First-principles data

Mg2Cd3SSe4 in R3m, (11-20) surface, 8.4 Å film | HSE06 | ionization potential 6.49 eV
In2SiS3 in P-1, no. 2, sheet, number of layers: 1 | r2SCAN+rVV10 | ionization potential 5.36 eV
SrBeSbH (11-20) in P3m1, no. 156, thickness t = 4.2 Å | PBEsol | ionization potential 4.37 eV
AlBNP (11-20) in P3m1, no. 156, thickness t = 7.9 Å | HSE06 | ionization potential 5.63 eV
Nb3TeCl7, neutral V(Cl) (site 2 of 3) in a sheet, 33-site supercell | PBEsol (remark: doubtful) | ionization potential 4.65 eV
CdTiTeO6 in P312, (11-20) surface, 5.2 Å film | r²SCAN | ionization potential 7.87 eV
Tl5BiSe4 (010) in C2/m, no. 12, thickness t = 4.3 Å | r²SCAN | ionization potential 4.40 eV
HfTi2GeO8 (001) in Immm, no. 71, thickness t = 9.8 Å | r²SCAN | ionization potential 7.32 eV
Nb3VN4 (11-20) in P3m1, no. 156, thickness t = 6.2 Å | r²SCAN | ionization potential 4.02 eV
BeAg2SnS4 (100) in I-42m, no. 121, thickness t = 13.1 Å | HISS | ionization potential 6.19 eV
RaAgSF in P4/nmm, (100) surface, 6.4 Å film | HISS+SOC | ionization potential 4.57 eV
BaZrN2, (100) film, with a thickness of about 10 Å | sX-LDA | ionization potential 3.22 eV
MgBeSe2 (010) in Cm, no. 8, thickness t = 3.8 Å | HSE06 | ionization potential 6.87 eV
SnGeS2Se2 in Cm, no. 8, sheet, 2 layers thick | r2SCAN+D3(BJ) (remark: doubtful) | ionization potential 5.95 eV
MgI2 in R-3m, sheet, 3 layers | r2SCAN+rVV10 | ionization potential 6.70 eV
Zn4SSe2Te (11-20) in R3m, no. 160, thickness t = 6.0 Å | r²SCAN | ionization potential 5.84 eV
ScAg2InO4 (10-10) in P-3m1, no. 164, thickness t = 11.2 Å | LDA | ionization potential 5.72 eV
Rb2AgCl7 (010) in C2/m, no. 12, thickness t = 13.7 Å | r2SCAN+D3(BJ)-ATM | ionization potential 7.20 eV
Sr2Cu2ZnO2Se2 (100) in I4/mmm, no. 139, thickness t = 4.0 Å | r2SCAN+D3(BJ)-ATM | ionization potential 3.06 eV
ordered InSe0.75S0.25, sheet | vdW-DF3-opt2 (remark: doubtful) | ionization potential 6.25 eV
WSTe in Pmma, no. 51, sheet, 3 layers thick | HSE06+D3 | ionization potential 5.16 eV
Ba2OHI, (100) film, thickness t ≈ 12 Å (ordered-cell indices), Pb substitution at the outermost Ba sites | sX-LDA | ionization potential 5.11 eV
wolframite-type NiMoO4 in P2/c, (001) surface, 7.3 Å film | HSE06 (remark: not the ground state) | ionization potential 7.62 eV
InSbSnS (11-20) in R3m, no. 160, thickness t = 9.5 Å | HSE06 | ionization potential 4.95 eV